DFT results

Crystal; Symmetry; Functional; Plasma frequency ωp [eV]; rms band velocity at the Fermi level [×10⁵ m/s]; ρλ [×10⁻¹⁶ Ω m²]; Smallest intraband plasma frequency [eV]; Highest plasma frequency ωp in any direction [eV]; ρλ along the most favorable axis [×10⁻¹⁶ Ω m²]
Y₄Ag₂AuGa; No. 166; r²SCAN; 3.54; 4.22; 17.8; 3.48; 3.57; 17.6